{"compound": "o-HfO₂", "space_group": "Pca2₁, #29", "system": "carbon-zirconium pair (C_O–Zr_Hf), charge +1, spin 1/2, on the O site with 4 Hf at a mean 2.18 Å, about C1 symmetry, nucleus: C with 1 O at 1.43 Å, 3 Hf at 2.22 to 2.52 Å and 1 Zr at 2.25 Å, part of the defect and with the most spin", "method": "r2SCAN on HSE06 geometries", "remark": "the electron may be partly the host's own", "net spin on the atom (in its Voronoi cell) [electrons]": 0.640}
{"compound": "zinc blende Si₀.₅Ge₀.₅", "system": "gallium-gallium pair (Ga_Si–Ga_Si), an ordered alloy, charge -1, spin 1/2, about C2v symmetry, nucleus: Si with 4 Ge at 2.40 Å, 9.92 Å from the atom with the most spin, mean of 2 alike", "method": "r2SCAN on HSE06 geometries", "remark": "the cell is far too small for this state", "net spin on the atom (in its Voronoi cell) [electrons]": 0.011}
{"compound": "wurtzite GaN", "space_group": "P6₃mc, #186", "system": "substitutional platinum impurity at the gallium site (Pt_Ga), charge +1, spin 1, about Cs symmetry, nucleus: Pt with 4 N at 1.99 to 2.11 Å, part of the defect and with the most spin", "method": "DD-PBE0 on HSE06 geometries", "remark": "the ground state is unsure", "net spin on the atom (in its Voronoi cell) [electrons]": 0.895}
{"compound": "diamond-cubic Ge", "space_group": "Fd-3m", "system": "interstitial Ti, at the measured lattice, charge +1, spin 3/2, about Td symmetry, nucleus: Ti with 10 Ge at 2.57 to 2.88 Å, part of the defect and with the most spin", "method": "hybrid DFT (HSE06)", "net spin on the atom (in its Voronoi cell) [electrons]": 1.886, "net s spin on the atom (in its PAW sphere) [electrons]": 0.015, "net p spin on the atom (in its PAW sphere) [electrons]": 0.017, "net d spin on the atom (in its PAW sphere) [electrons]": 1.569}
{"compound": "zinc blende GaP", "space_group": "F4̄3m, #216", "system": "silicon-vacancy pair (Si_Ga–V_Ga), charge 0, spin 1, about Cs symmetry, nucleus: P with 4 Ga at 2.36 to 2.39 Å, 3.85 Å from the atom with the most spin, mean of 2 alike", "method": "hybrid DFT (HSE06)", "net spin on the atom (in its Voronoi cell) [electrons]": 0.040, "net s spin on the atom (in its PAW sphere) [electrons]": 0.002, "net p spin on the atom (in its PAW sphere) [electrons]": 0.024}
{"compound": "ordered Hf₀.₅Zr₀.₅O₂", "space_group": "Pc, #7", "system": "carbon-strontium pair (C_O–Sr_Hf), polar orthorhombic phase, Hf and Zr in alternate (001) planes, charge +1, spin 1/2, on the O site with 2 Hf and 2 Zr at a mean 2.19 Å, about C1 symmetry, nucleus: Hf with 6 O at 2.04 to 2.18 Å and 1 C at 2.36 Å, 2.36 Å from the atom with the most spin", "method": "hybrid DFT (HSE06)", "remark": "this charge is never the stable one", "net spin on the atom (in its Voronoi cell) [electrons]": 0.051, "net p spin on the atom (in its PAW sphere) [electrons]": 0.002, "net d spin on the atom (in its PAW sphere) [electrons]": 0.044}
{"compound": "monoclinic ZrO₂", "system": "substitutional palladium impurity at the zirconium site (Pd_Zr), charge +1, spin 1/2, about C1 symmetry, nucleus: O with 3 Zr at 2.05 to 2.21 Å, 2.76 Å from the atom with the most spin", "method": "r2SCAN on HSE06 geometries", "remark": "a lower, rearranged state exists", "net spin on the atom (in its Voronoi cell) [electrons]": 0.063}
{"compound": "hafnon (HfSiO₄)", "system": "aluminum-silicon pair (Al_Si–Si_Hf), charge 0, spin 1/2, about C1 symmetry, nucleus: Hf with 8 O at 2.10 to 2.43 Å, 3.54 Å from the atom with the most spin", "method": "PBEsol on HSE06 geometries", "remark": "a lower, rearranged state exists", "net spin on the atom (in its Voronoi cell) [electrons]": -0.002}
{"compound": "4H-SiC", "system": "substitutional rhenium impurity at the silicon site (Re_Si), 4H polytype, charge 0, spin 1/2, on the hexagonal site of Si, about Cs symmetry, nucleus: Si with 4 C at 1.88 to 1.89 Å, 3.14 Å from the atom with the most spin, mean of 2 alike", "method": "DD-PBE0 on HSE06 geometries", "remark": "a mean over unlike nuclei or directions", "net spin on the atom (in its Voronoi cell) [electrons]": 0.007}
{"compound": "C", "space_group": "Fd-3m", "system": "Nb on C's site, charge -1, spin 1, about Td symmetry, nucleus: C with 3 C at 1.49 Å and 1 Nb at 1.90 Å, 1.9 Å from the atom with the most spin, mean of 4 alike", "method": "r2SCAN on HSE06 geometries", "net spin on the atom (in its Voronoi cell) [electrons]": 0.050}
{"compound": "corundum (Al₂O₃)", "system": "gallium-copper pair (Ga_Al–Cuᵢ), charge 0, spin 1/2, about C3 symmetry, nucleus: Cu with 1 Ga at 2.10 Å, 6 O at 2.12 to 2.17 Å and 1 Al at 2.28 Å, part of the defect, 2.1 Å from the atom with the most spin", "method": "r2SCAN on HSE06 geometries", "remark": "this charge is never the stable one", "net spin on the atom (in its Voronoi cell) [electrons]": 0.171}
{"compound": "zinc blende GaAs", "system": "substitutional manganese impurity at the gallium site (Mn_Ga), charge 0, spin 2, about C3v symmetry, nucleus: Mn with 4 As at 2.50 to 2.52 Å, part of the defect and with the most spin", "method": "DD-PBE0 on HSE06 geometries", "net spin on the atom (in its Voronoi cell) [electrons]": 4.388}
{"compound": "ZrSiO4", "space_group": "I41/amd", "system": "vacancy of O next to a vacancy of Si, charge -3, spin 1/2, about Cs symmetry, nucleus: Si with 4 O at 1.62 Å, 3.65 Å from the atom with the most spin", "method": "hybrid DFT (HSE06)", "net spin on the atom (in its Voronoi cell) [electrons]": 0.005, "net s spin on the atom (in its PAW sphere) [electrons]": 0.002, "net p spin on the atom (in its PAW sphere) [electrons]": 0.002}
{"compound": "diamond cubic Si", "system": "gold-bismuth pair (Au_Si–Bi_Si), charge -1, spin 1/2, about C1 symmetry, nucleus: Si with 4 Si at 2.36 to 2.37 Å, 5.93 Å from the atom with the most spin", "method": "DD-PBE0 on HSE06 geometries", "net spin on the atom (in its Voronoi cell) [electrons]": 0.038}
{"compound": "β-Ga₂O₃", "space_group": "C2/m, #12", "system": "iron-germanium pair (Fe_Ga–Ge_Ga), charge +1, spin 5/2, on the Ga site with 4 O at a mean 1.84 Å and the Ga site with 6 O at a mean 2.00 Å, about C1 symmetry, nucleus: Ge with 4 O at 1.75 to 1.77 Å, part of the defect, 3.51 Å from the atom with the most spin", "method": "hybrid DFT (HSE06)", "net spin on the atom (in its Voronoi cell) [electrons]": 0.003, "net s spin on the atom (in its PAW sphere) [electrons]": 0.001, "net p spin on the atom (in its PAW sphere) [electrons]": 0.001, "net d spin on the atom (in its PAW sphere) [electrons]": 0.001}
{"compound": "beta-Si3N4", "space_group": "P63/m", "system": "Pd on Si's site, charge 0, spin 1, about C1 symmetry, nucleus: N with 2 Si at 1.72 to 1.73 Å and 1 Pd at 1.98 Å, 1.98 Å from the atom with the most spin", "method": "r2SCAN on HSE06 geometries", "remark": "the ground state is unsure", "net spin on the atom (in its Voronoi cell) [electrons]": 0.146}